Computed values

At the PBEsol on rescaled r2SCAN geometries level, a free-standing 0.42 nm thick (100) film of Cu3Al (Pmmn) (with the a axis shorter than b, 2 atomic layers, 300 K, current along [010]) (remark: not checked against measurements) shows a ballistic conductance per unit width for a Fermi level shift of -0.2 eV of 5.47 G₀/nm, a ballistic conductance per unit width for a Fermi level shift of -0.1 eV of 6.03 G₀/nm, a ballistic conductance per unit width for a Fermi level shift of +0.1 eV of 6.70 G₀/nm and a ballistic conductance per unit width for a Fermi level shift of +0.2 eV of 6.78 G₀/nm.
According to transition-state theory on PBEsol, a lone Ir adatom at a square-microfaceted A step on Pd(111) (remark: the same calculation in r2SCAN+rVV10 missed its lab check on barriers; the adatom is metastable, as it's lower once it enters or rearranges the surface; functionals disagree on its spin; only a scale, as the barrier is under 3 kT) has a terrace hopping rate per path at 25 °C of 1.5e+11 s⁻¹, a terrace hopping rate per path at 100 °C of 2.6e+11 s⁻¹, a terrace hopping rate per path at 250 °C of 4.8e+11 s⁻¹ and a terrace hopping rate per path at 400 °C of 6.7e+11 s⁻¹.
At the DFT (r2SCAN) level, a (110)-oriented surface of cubic beryllium telluride (F-43m) (topmost Te site, optimized 1×1 slab, 20.0 Å thick, cut between layers with spacing d = 2.00 Å, Be + Te termination at both top and bottom) shows an outward displacement from the ideal bulk position of 0.15 Å, a magnitude of the lateral shift from the unrelaxed bulk position of 0.09 Å, a Bader effective charge Q of -1.49 e and a closest Te-Be contact of 2.378 Å.
According to r2SCAN molecular dynamics, the recoil ejection of AlBr from the surface of (111)-oriented aluminum with 4.8 × 10¹⁴ bromine atoms/cm² added to its bare surface (single trajectory, E_recoil = 3.276 eV, whole-group kick of AlBr (shared ligands counted) outward along the surface normal, 7 Al-Al + 1 Br-Al anchoring bonds, Al depth 3.38 Å below the highest atom, 0.83 nm² cell at 0 K) has a highest force resisting detachment of AlBr from the surface of 1.18 eV/Å, an AlBr height relative to its initial position at maximum force of 0.640 Å, a polar ejection angle θ of AlBr at the moment of escape of 19 degrees, an in-plane translational energy of AlBr on leaving the surface of 0.02 eV, an E_kin (rot. + vib.) of the outgoing AlBr as it escapes the surface of 0.02 eV and a slab kinetic energy as AlBr clears the surface of 0.29 eV.
According to LAK on r2SCAN geometries, a Ga atom (bonded to 5 O; to 4 O without the defect; 2.83 Å from the defect) at interstitial H (charge +1; as a hydroxyl; nearest metals Ga at 2.5 Å, Ga at 2.6 Å, In at 2.8 Å, Ga at 2.8 Å and Ga at 2.8 Å) in amorphous In-Ga-O with In:Ga = 1:5 (remark: such values missed their lab check; a learned potential made the glass; includes a lasting rearrangement of the glass) has a quadrupole interaction constant C_Q of the ⁷¹Ga nucleus of -14.0 MHz.
According to HSE06 on r2SCAN geometries, a Zn atom (bonded to 4 O; 3.05 Å from the defect) at an O vacancy (charge +2; the missing O was bonded to 1 In and 3 Zn; nearest metals Zn at 2.5 Å, In at 2.8 Å, Zn at 2.9 Å, Zn at 3.0 Å and Zn at 3.1 Å) in amorphous In-Zn-O with In:Zn = 1:2 (remark: such values missed their lab check; a learned potential made the glass) has a C_Q (e²qQ/h) of ⁶⁷Zn of 18.4 MHz.
At the HSE06 ΔSCF on r2SCAN+rVV10 geometries level, a C atom (bonded to 4 C) of intact adsorbed tBuCOOH on hydroxylated m-ZrO2(-111) slab with 4.5 bridge-bonded OH per nm² of surface (adsorbed at a surface density of 0.75 × 10¹⁴ per cm²) (remark: its lab check passed, but had no case like this; at best metastable, as a reacted form is lower) shows a C 1s core-level binding energy (CLBE, from the surface's pre-adsorption vacuum level, aligned to one measured peak) of 290.73 eV.
At the optB88-vdW//rev-vdW-DF2 level, the reaction HCHO* → CH2* + O* on Mo(110) precovered with 8.9 Cl per nm² (1.12 nm² cell) (remark: not checked against measurements; the layer rearranges into a higher form than its reference, and a lower one may exist) shows a ΔE of reaction with adsorbates at infinite separation of -1.26 eV.
At the harmonic transition-state theory on r2SCAN+rVV10//rev-vdW-DF2 level, SiCl4* → SiCl3* + Cl* on the Ni-terminated (100) surface of δ-Ni2Si (b < a < c setting) with 3.8 SiCl/nm² preadsorbed (surface cell area 1.05 nm²) (remark: the same calculation in rev-vdW-DF2 missed its lab check on clean surfaces' barriers; any barrier to entering the layer is left out; the saddle is mainly another motion than the bond's breaking) shows a log10 of the probability of reaction per impinging gas molecule at 300 °C, provided the layer does not block it of 0.0.
At the PBE0-D3(BJ)/SMD//B3LYP-D4 level, the aqueous cleavage of the Si-O bond of Si(OH)2-O in the ring Si(OH)2O(SiH2O)3 (a cluster model of SiO2) by HF with H3PO4 (associative route in 1 M pre-associated etchant with 3 extra explicit solvent waters) (remark: this method missed its lab check) shows a Gibbs free energy barrier at 25 °C (largest rise from the reactants or any preceding minimum) of 59.9 kJ/mol and a log10 of the Eyring rate constant per bond (s⁻¹) at 25 °C and 1 M preassociated etchant of 2.3.
According to rev-vdW-DF2//r2SCAN+rVV10, the etch step (*P)2(*PBr)GaBr → the surface without it + GaBr(g) (GaBr leaving; once the site has reacted with 1 Br2) on bare GaP(110) (1.25 nm² cell) (remark: not checked against measurements) has an energy of reaction with the products at infinite separation of 2.39 eV and a product desorption energy of 1.03 eV.
At the ωB97M-V/SMD//B3LYP-D4 level, the first intermediate in the cleavage of the Sc–O bond of the Sc2O3 cluster model Sc(OH)F(H2O)-OSc(OH)2(H2O) by H3PO4 in aqueous solution (3 further explicit waters, etchant at 1 mol/L, a path on which the metal first binds the new group; at this point: with the bond whole and a new group other than water on the metal) shows a Wiberg bond order (WBO) of the scandium–oxygen bond to the leaving group of 0.46.
At the PBEsol ΔSCF on r2SCAN+rVV10 geometries level, a C atom (in CH2; bonded to 2 H, and to F and Al of the surface) of reacted CH2 (turned into CH2F (with F from the slab, on Al)) on fluorinated α-Al2O3(0001), with 15.3 bridging F per nm² (coverage 0.73 per nm²) (remark: its lab check passed, but had no case like this; other products may be lower) shows a C 1s core-level binding energy (CLBE, from the surface's pre-adsorption vacuum level, aligned to one measured peak) of 291.81 eV.
At the r2SCAN+rVV10 + harmonic transition-state theory on rescaled rev-vdW-DF2 geometries and vibrations level, N diffusion into the Rh(100) surface (most weakly bound N adatom at a coverage of 5.2 atoms/nm² (3 per cell), the rest remaining adsorbed, from its most stable surface site to its most stable subsurface site within 2.15 Å of the surface) (remark: not checked against measurements) shows a common logarithm of the first-order rate constant (s⁻¹) at 200 °C of -3.4, a common logarithm of the first-order rate constant (s⁻¹) at 300 °C of -0.6 and a common logarithm of the first-order rate constant (s⁻¹) at 400 °C of 1.3.
At the RPBE//rev-vdW-DF2 level, splitting of chemisorbed Ni(CH2CHCH2) into adsorbed Ni(CH2CHCH) and a hydrogen adatom on Al-terminated NiAl(100) (remark: this method puts whole depositions too far uphill) shows a ΔE of reaction with adsorbates at infinite separation of -0.03 eV.
According to LDA + Landauer transport, Co at the Σ17 (410)[001] symmetric tilt grain boundary in fcc Cu (substituting for Cu, 1.26 solute atoms per nm²) (remark: the same calculation in r2SCAN missed its lab check on pure metals' clean boundaries; the functionals differ widely on the added resistance; what a magnetic solute adds depends strongly on the functional; may not be converged) has an increase in resistance-area product over the clean boundary of 0.112 fΩ m², a specific resistance of 0.237 fΩ m², a mean reflection coefficient for electrons of 21.2 % and a conductance per area from the Landauer formula of 0.8967 ×10¹⁵ S/m².
According to DFT (r2SCAN), Si on Hf's site near the interface of Hf0.5Zr0.5O2/SiO2 on Si(001) (0.7 Å into the amorphous Hf0.5Zr0.5O2 from interface 2, the first interface of SiO2 with Hf0.5Zr0.5O2, at a site bonded to 6 O, Fermi level at the VBM of Si, against Si and hcp Hf) (remark: one site in one model; not converged with the cell's size; not checked against measurements) has a formation energy, charge state 0 of 2.55 eV.
According to hybrid DFT (HSE06), a substitutional K impurity at the Mo site (KMo) in 2H-molybdenum ditelluride (remark: a charge may not be stable; a further charge may be stable) has a lowest stable charge state q of -2 e.
At the rev-vdW-DF2//r2SCAN+rVV10 level, the etch step (*O)3Si(NH2) + HF(g) → (*O)2SiF(NH2) + *OH (HF breaking the Si-O back bond, with a neighbouring group of the surface as the proton's relay) on α-cristobalite SiO2(101) surface with 4.9 NH2 groups per nm² (1.63 nm² surface cell) (remark: not checked against measurements; the surface is metastable, as it has a lower form) shows an adsorption energy of the pre-reaction complex (negative if exothermic) of -0.67 eV, a product energy minus the sum of the isolated reactant energies of -0.16 eV and a ΔE_r for the best of the sites examined (separated reactants to product) of -0.47 eV.
At the r2SCAN ΔSCF on r2SCAN+rVV10 geometries level, an O atom (bonded to Ti of the surface) of adsorbed atomic O on fully NH-covered TiN(111), with NH on the N sites that continue the bulk lattice (adsorbed at a surface density of 1.08 × 10¹⁴ per cm²) (remark: its lab check passed, but had no case like this; an idealized termination; a bond of the surface opens) shows a BE(O 1s) relative to the Fermi edge with single-line experimental calibration of 529.06 eV.
According to ωB97M-V/C-PCM//B3LYP-D4, H3PO4-mediated Si–O bond scission in the SiO2 model cluster Si(OH)3-OSiH3 in water (4 additional explicit waters, etchant concentration 1 mol/L, associative mechanism, alternative to the lowest-energy path located) (remark: this method missed its lab check) has a Gibbs free energy barrier at 25 °C (largest rise from the reactants or any preceding minimum) of 73.7 kJ/mol.
According to r2SCAN+rVV10 with HSE06 band edges, a substitutional Sn impurity at the Se site (SnSe) in orthorhombic antimony selenide (4c site, 3-fold coordinated by antimony, average site–Sb distance 2.87 Å) (remark: a further charge may be stable) has a highest thermodynamically stable charge state of 4 e.
According to HSE06 on r2SCAN geometries, a Ga atom (bonded to 5 O; 3.92 Å from the defect) at an O vacancy holding one H (charge +1; as H on metal; the missing O was bonded to 1 In and 2 Ga; nearest metals Ga at 1.9 Å, In at 2.1 Å, Ga at 2.4 Å, Zn at 2.8 Å and In at 3.6 Å) in non-crystalline In–Ga–Zn oxide with [In]:[Ga]:[Zn] = 1:2:1 (remark: such values missed their lab check; a learned potential made the glass) has a quadrupole interaction constant C_Q of the ⁷¹Ga nucleus of 20.5 MHz.
According to r2SCAN-D4//ωB97X-D3(BJ), the protonolysis reaction AlH2(CH3)(g) + H2(g) → AlH3(g) + CH4(g) (remark: the same calculation in ωB97M-V missed its lab check on activation energies) has a ΔH‡(298 K) relative to separated reactants on the singlet surface of 87.8 kJ/mol.